Simulation summary

Compound; Symmetry; Method; Result
LiOsO3; R-3; r2SCAN; "max. atomic moment 1.23 μB; magnetization 0.00 T"
La6CoInSi; Immm; r2SCAN; ΔE_f -0.36 eV/atom
TaCoOsGe; F-43m; r2SCAN; atomic volume 14.3 Å3/atom
CoAlO3; P21/c; r2SCAN+U; ΔE_f -2.28 eV/atom